1. LaNiBi (F-43m, no. 216): DFT-PBEsol lowest zone-center optical phonon frequency (negative if imaginary) 119.4 cm-1
2. TaNb3P8 (P1): MACE-MPA-0 (machine-learned potential) bulk modulus 159 GPa
3. A15 Mo3Sn, tantalum dopant on a tin site, 1 of 8 replaced: r2SCAN+SOC substitution energy E_sub -0.1 eV
4. Ca6TaO8 (I4/mmm, no. 139), fluorine dopant on an oxygen site (6-fold site), 1 of 16 replaced: DFT-r2SCAN density of electronic states g(E) within roughly 0.4 eV on either side of the Fermi level 0.338 states/eV per atom